Calculated properties

hybrid DFT (HSE06) run on SiO2 on InGaZnO4 (both amorphous), Ga atom (bonded to 4 O at 1.80 to 2.03 Å; 2.8 Å from the defect's centre; 3.5 Å into the amorphous InGaZnO4 from the interface) at an O vacancy with 2 N in place of 2 O beside it (charge +5; spin moment 1 μB; 1.4 Å into the amorphous InGaZnO4 from the interface) in a stack (remark: one small model of the interface; includes a wider rearrangement of the stack; an unsure alignment; atoms move off their sites; the defect has rebonded away from its first site) finished: Ga IAO charge (ground state) = 1.11 e
hybrid DFT (HSE06) run on SiO2/GaN(1-100), Ga atom (bonded to 3 N at 1.93 to 1.96 Å; 1.9 Å from the defect's centre; 4.4 Å into the GaN from the interface) (the lower in binding energy of 2 such) at an N vacancy (charge +1; 3.4 Å into the GaN from the interface) in a stack (remark: one small model of the interface) finished: Ga IAO charge (ground state) = 0.65 e
hybrid DFT (HSE06) run on Al2O3 on InGa3Zn2O8 (both amorphous), Ga atom (bonded to 5 O at 1.86 to 2.04 Å; 2.8 Å from the defect's centre; 1.0 Å into the amorphous InGa3Zn2O8 from the interface) at interstitial O (charge 0; 0.9 Å into the amorphous InGa3Zn2O8 from the interface) in a stack (remark: one small model of the interface) finished: Ga IAO charge (ground state) = 1.11 e